crystal & symmetry & method & remark & energy of mixing from Cs2CuBrCl6 and K2CuBrCl6 in the I4/mmm structure [meV/atom] \\
\hline
BrCl₆CsCuK & I-4m2, No. 119 & r2SCAN & doubtful: the cell and its end members may not have kept one structure & 1.641 \\